Simulation summary

[GGA-PBEsol] Sc₄InGa₂AlN₈ (Cm): average nearest-neighbor distance around In (CN = 6) = 2.269 Å, average nearest-neighbor distance around Ga (CN = 6) = 2.175 Å
[GGA-PBEsol] YSc₄Al₂InN₈ (Pm): average nearest-neighbor distance around In (CN = 6) = 2.306 Å, average nearest-neighbor distance around Al (CN = 6) = 2.152 Å
[GGA-PBEsol] GaInAlN₃ (C2/m): average nearest-neighbor distance around In (CN = 6) = 2.257 Å
[DFT-LDA] AlInGa₂Zn₂O₈ (Pm): average nearest-neighbor distance around In (CN = 6) = 2.186 Å, average nearest-neighbor distance around Al (CN = 6) = 1.985 Å
[GGA-PBEsol] ScInGaAlN4 (P2/m): average nearest-neighbor distance around In (CN = 6) = 2.279 Å, average nearest-neighbor distance around Ga (CN = 6) = 2.146 Å
[GGA-PBE] indium metaphosphate (InP₃O₉) (Cc): average nearest-neighbor distance around In (CN = 6) = 2.157 Å
[GGA-PBE] ScIn₂AlN₄ (Pmmm): average nearest-neighbor distance around In (CN = 6) = 2.268 Å
[GGA-PBEsol] Cu₂AlInW₄O₁₆ (C2): average nearest-neighbor distance around In (CN = 6) = 2.119 Å, average nearest-neighbor distance around Al (CN = 6) = 1.947 Å